Computed values

formula & space group & case & theory & remark & principal component of A(¹⁷⁷Hf) with the smallest absolute value [MHz] & ¹⁷⁷Hf A-tensor eigenvalue of intermediate magnitude [MHz] & ¹⁷⁷Hf HFC principal value A$_{ii}$ (greatest in magnitude) [MHz] \\
\hline
m-hafnium oxide & - & defect pair of Hf-site Zr and an O self-interstitial, charge -1, spin 1/2, about C1 symmetry, nucleus: Hf with 7 O at 2.05 to 2.24 Å, 3.18 Å from the atom with the most spin & DFT-HSE06 & this charge is never the stable one; the isotropic part lacks core polarization & -10.3 & -10.5 & -11.5 \\
hafnium silicate (HfSiO$_{4}$) & I4$_{1}$/amd & Hf-site Sb, charge 0, spin 1/2, about D2d symmetry, nucleus: Hf with 8 O at 2.11 to 2.27 Å, 3.63 Å from the atom with the most spin, mean of 4 alike & DFT-HSE06 & this charge is never the stable one; the isotropic part lacks core polarization & -2.79 & -2.85 & -3.14 \\
ordered Hf$_{0.5}$Zr$_{0.5}$O$_{2}$ & Pc & defect pair of O-site N and Hf-site Y, polar orthorhombic phase, Hf and Zr in alternate (001) planes, charge +3, spin 1/2, on the O site with 2 Hf and 1 Zr at a mean 2.11 Å, about C1 symmetry, nucleus: Hf with 7 O at 2.07 to 2.34 Å, 3.19 Å from the atom with the most spin & DFT-HSE06 & the isotropic part lacks core polarization & 19.2 & 19.4 & 27.6 \\